Task: estimate the DFT-r2SCAN result for Si on Hf's site next to W on Hf's site in monoclinic HfO2 (P21/c) (charge +1, C1 symmetry, atom: the defect's Si, with 4 O as neighbours).
Answer: highest local vibrational mode (LVM) frequency with only this atom allowed to move 633 cm-1, second-highest vibrational wavenumber from the single-atom partial Hessian (all other atoms frozen) 606 cm-1 and lowest vibrational wavenumber from the single-atom partial Hessian (all other atoms frozen) 514 cm-1

Task: estimate the DFT-r2SCAN result for F on S's site next to interstitial H in 2H-MoS2 (P63/mmc) (2H polytype, at the measured lattice, charge -1, Cs symmetry, atom: the defect's F, with 1 H and 1 Mo as neighbours).
Answer: highest local vibrational mode (LVM) frequency with only this atom allowed to move 389 cm-1, second-highest vibrational wavenumber from the single-atom partial Hessian (all other atoms frozen) 276 cm-1 and lowest vibrational wavenumber from the single-atom partial Hessian (all other atoms frozen) 182 cm-1

Task: estimate the DFT-r2SCAN result for F<sub>i</sub>-F<sub>i</sub> in hexagonal gallium nitride (charge -1, Cs symmetry, atom: the defect's F with the shorter distance to its nearest Ga, with 3 Ga and 1 N as neighbours).
Answer: highest local vibrational mode (LVM) frequency with only this atom allowed to move 491 cm-1, second-highest vibrational wavenumber from the single-atom partial Hessian (all other atoms frozen) 367 cm-1 and lowest vibrational wavenumber from the single-atom partial Hessian (all other atoms frozen) 300 cm-1

Task: estimate the DFT-r2SCAN result for Mg<sub>Sc</sub>-N<sub>O</sub> in cubic scandium oxide (Ia-3) (charge 0, C1 symmetry, atom: the defect's N, with 1 O and 3 Sc as neighbours).
Answer: highest local vibrational mode (LVM) frequency with only this atom allowed to move 645 cm-1, second-highest vibrational wavenumber from the single-atom partial Hessian (all other atoms frozen) 464 cm-1 and lowest vibrational wavenumber from the single-atom partial Hessian (all other atoms frozen) 363 cm-1

Q: What does DFT-r2SCAN give for interstitial N next to interstitial N in wurtzite AlN (P63mc) (charge -2, Cs symmetry, atom: the defect's N with the shorter distance to its nearest N, with 1 N and 4 Al as neighbours)?
A: The highest local vibrational mode (LVM) frequency with only this atom allowed to move is 895 cm-1, the second-highest vibrational wavenumber from the single-atom partial Hessian (all other atoms frozen) is 702 cm-1 and the lowest vibrational wavenumber from the single-atom partial Hessian (all other atoms frozen) is 336 cm-1.

Q: What does PBEsol at r2SCAN's lattice give for Cl<sub>Te</sub>-Va<sub>Cd</sub> in zinc-blende cadmium telluride (F-43m) (charge -1, C3v symmetry, atom: the defect's Cl, with 3 Cd as neighbours)?
A: The Einstein frequency along the stiffest axis (all other atoms fixed, 64-site supercell, single k-point) is 125 cm-1.

Task: estimate the HSE06 at r2SCAN's lattice result for Cl on C's site next to Ti on Si's site in 4H-SiC (P63mc) (4H polytype, charge -1, Cs symmetry, atom: the defect's Cl, with 3 Si and 1 Ti as neighbours) (remark: the ground state's spin is unsure).
Answer: highest local vibrational mode (LVM) frequency with only this atom allowed to move 304 cm-1

Task: estimate the DFT-r2SCAN result for Hf on La's site next to interstitial H in hexagonal La2O3 (P-3m1) (charge +2, C1 symmetry, atom: the defect's H, with 1 O, 1 Hf and 2 La as neighbours).
Answer: highest local vibrational mode (LVM) frequency with only this atom allowed to move 3076 cm-1, second-highest vibrational wavenumber from the single-atom partial Hessian (all other atoms frozen) 1073 cm-1 and lowest vibrational wavenumber from the single-atom partial Hessian (all other atoms frozen) 899 cm-1

Q: What does DFT-r2SCAN give for N<sub>O</sub>-N<sub>O</sub> in ordered Hf<sub>0.5</sub>Zr<sub>0.5</sub>O<sub>2</sub> (Pc) (polar orthorhombic phase, Hf and Zr in alternate (001) planes, charge +3, at a 3-fold site of O and a 4-fold site of O, C1 symmetry, atom: the other of the defect's two N, with 1 N, 1 Hf and 1 Zr as neighbours)?
A: The highest local vibrational mode (LVM) frequency with only this atom allowed to move is 1347 cm-1, the second-highest vibrational wavenumber from the single-atom partial Hessian (all other atoms frozen) is 567 cm-1 and the lowest vibrational wavenumber from the single-atom partial Hessian (all other atoms frozen) is 318 cm-1.

Task: estimate the DFT-r2SCAN result for C on B's site next to interstitial H in BN (F-43m) (charge -2, C1 but nearly Cs symmetry, atom: the defect's C, with 1 H, 2 N and 1 B as neighbours).
Answer: highest local vibrational mode (LVM) frequency with only this atom allowed to move 1271 cm-1, second-highest vibrational wavenumber from the single-atom partial Hessian (all other atoms frozen) 1035 cm-1 and lowest vibrational wavenumber from the single-atom partial Hessian (all other atoms frozen) 949 cm-1

Task: estimate the DFT-r2SCAN result for Al<sub>C</sub>-N<sub>C</sub> in carbon (C) (Fd-3m) (charge -2, Cs symmetry, atom: the defect's N, with 2 C and 1 Al as neighbours).
Answer: highest local vibrational mode (LVM) frequency with only this atom allowed to move 1177 cm-1, second-highest vibrational wavenumber from the single-atom partial Hessian (all other atoms frozen) 1085 cm-1 and lowest vibrational wavenumber from the single-atom partial Hessian (all other atoms frozen) 569 cm-1

Task: estimate the DFT-r2SCAN result for Va<sub>As</sub>-H<sub>i</sub> in cubic gallium arsenide (charge +2, C3v symmetry, atom: the defect's H, with 1 Ga as neighbours).
Answer: highest local vibrational mode (LVM) frequency with only this atom allowed to move 1631 cm-1, second-highest vibrational wavenumber from the single-atom partial Hessian (all other atoms frozen) 516 cm-1 and lowest vibrational wavenumber from the single-atom partial Hessian (all other atoms frozen) 516 cm-1

Q: What does DFT-r2SCAN give for C<sub>O</sub>-Si<sub>Zr</sub> in monoclinic zirconia (charge +3, at a 3-fold site of O, C1 symmetry, atom: the defect's C, with 2 O, 1 Si and 1 Zr as neighbours)?
A: The highest local vibrational mode (LVM) frequency with only this atom allowed to move is 1055 cm-1, the second-highest vibrational wavenumber from the single-atom partial Hessian (all other atoms frozen) is 913 cm-1 and the lowest vibrational wavenumber from the single-atom partial Hessian (all other atoms frozen) is 567 cm-1.

Q: What does DFT-r2SCAN give for P on Si's site in Si2N2O (Cmc21) (charge -1, C1 symmetry, atom: the defect's P, with 1 O and 2 N as neighbours)?
A: The highest local vibrational mode (LVM) frequency with only this atom allowed to move is 595 cm-1, the second-highest vibrational wavenumber from the single-atom partial Hessian (all other atoms frozen) is 428 cm-1 and the lowest vibrational wavenumber from the single-atom partial Hessian (all other atoms frozen) is 413 cm-1.

Q: What does RPBE at r2SCAN's lattice give for Si<sub>Hf</sub>-Va<sub>O</sub> in hafnium silicate (HfSiO<sub>4</sub>) (I4<sub>1</sub>/amd) (charge -2, C1 symmetry, atom: the defect's Si, with 3 O as neighbours)?
A: The highest local vibrational mode (LVM) frequency with only this atom allowed to move is 281 cm-1.